According to rev-vdW-DF2//r²SCAN+rVV10, bis(2,4-dimethylpentadienyl)ruthenium adsorbed on a full inhibitor layer of acetic acid (bound by AcOH + OH* → C2H3O2* + H2O; 3.4 per nm²), less one molecule per cell, on amorphous SiO2 film surface with an areal OH density of 4.1/nm² (lateral cell area: 1.45 nm²) (remark: not checked against measurements; one patch of a glass that a learned potential made; the slab has a lower form) has a molecular adsorption energy (negative if bound) of -0.71 eV.

According to r²SCAN+rVV10, ZrCl4 adsorbed on a full inhibitor layer of butanethiol (bound by BuSH → C4H9S* + ½ H2; 5.6 per nm²) on bare (100) face of TiN (lateral cell area: 1.78 nm²) (remark: not checked against measurements; the reference layer relaxed to a lower form) has a molecular adsorption energy (negative if bound) of -0.34 eV.

According to ωB97M-V//r²SCAN+rVV10, HfCl4 adsorbed on a full inhibitor layer of 1,2,4-triazole (bound by triazole + NH2* → C2H2N3* + NH3; 3.4 per nm²), less one molecule per cell, on amorphous Si3N4 with 4.3 NH2 and 4.3 NH per 100 Å² of surface (lateral cell area: 1.16 nm²) (remark: not checked against measurements; one patch of a glass that a learned potential made; the slab has a lower form) has a molecular adsorption energy (negative if bound) of -2.24 eV.

At the RPBE//r²SCAN+rVV10 level, H2O adsorbed on a full inhibitor layer of aniline (bound by aniline → C6H6N* + ½ H2; 2.0 per nm²) on W(110) (clean surface) (lateral cell area: 1.48 nm²) (remark: r2SCAN+rVV10 missed its lab check on layers' densities and losses; includes a rearrangement of the surface) shows a molecular adsorption energy (negative if bound) of -0.27 eV.

According to r²SCAN+rVV10, (cyclopentadienyl)tris(dimethylamido)hafnium adsorbed on a full inhibitor layer of pyridine (bound by pyridine → pyridine*; 2.5 per nm²) on Ru(0001) (clean surface) (lateral cell area: 1.57 nm²) (remark: not checked against measurements) has a molecular adsorption energy (negative if bound) of -1.00 eV.

According to ωB97M-V//r²SCAN+rVV10, trimethylgallium adsorbed on amorphous Al2O3 film surface with an areal OH density of 7.2/nm² (lateral cell area: 1.11 nm²) (remark: not checked against measurements; includes a surface proton's move; one patch of a glass that a learned potential made; the slab has a lower form) has a molecular adsorption energy (negative if bound) of -1.34 eV.

According to HSE06-D3(BJ)//r²SCAN+rVV10, H2 adsorbed on amorphous HfO2 with 6.7 OH per nm², carrying the product of Ru(tmm)(CO)3 → Ru(tmm)(CO)2* + CO (lateral cell area: 1.19 nm²) (remark: not checked against measurements; one patch of a glass that a learned potential made) has a molecular adsorption energy (negative if bound) of -0.16 eV.

At the optB88-vdW//r²SCAN+rVV10 level, tetrakis(dimethylamido)titanium adsorbed on amorphous TiO2 film surface with an areal OH density of 4.1/nm² (lateral cell area: 1.46 nm²) (remark: not checked against measurements; one patch of a glass that a learned potential made) shows a molecular adsorption energy (negative if bound) of -1.86 eV.

According to rev-vdW-DF2//r²SCAN+rVV10, phenol adsorbed on Mo(110) (clean surface) (lateral cell area: 1.12 nm²) (remark: this method missed its lab check on desorption) has a molecular adsorption energy (negative if bound) of -2.68 eV.

At the rev-vdW-DF2//r²SCAN+rVV10 level, SiH2I2 adsorbed on Cu(111) (clean surface) (lateral cell area: 0.88 nm²) (remark: this method missed its lab check on desorption; the adsorbed molecule has a nearly broken bond) shows a molecular adsorption energy (negative if bound) of -2.02 eV.